{"compound": "Pb2LaNbO6", "space_group": "C2/m", "method": "SCAN", "remark": "doubtful: it includes the strain energy of another functional's geometry", "formation energy [eV per atom]": -2.45}
{"compound": "CuBe₄As₃", "space_group": "P6̄m2", "method": "PBEsol", "formation energy [eV per atom]": 0.36}
{"compound": "WMoS2Se2", "space_group": "P-6m2", "method": "r2SCAN", "remark": "doubtful: it includes the strain energy of another functional's geometry", "formation energy [eV per atom]": -0.77}
{"compound": "NaMgMnF₆", "space_group": "C2/c", "method": "PBE+U", "formation energy [eV per atom]": -3.16}
{"compound": "InGa₂AlO₆", "space_group": "R3", "method": "PBEsol", "formation energy [eV per atom]": -2.15}
{"compound": "Ni₂FeClBr₅", "space_group": "P3m1", "method": "rVV10", "formation energy [eV per atom]": -0.69}
{"compound": "In₅AlP₆", "space_group": "P4̄m2", "method": "SCAN", "formation energy [eV per atom]": -0.39}
{"compound": "NbO₂ (niobium dioxide)", "space_group": "C2/m", "measured": "Nb2O4 (I41/a): formation enthalpy = -387.8 kcal/mol, or -2.803 eV/atom (298 K)", "method": "revTPSS", "remark": "doubtful: it includes the strain energy of another functional's geometry", "formation energy [eV per atom]": -2.48}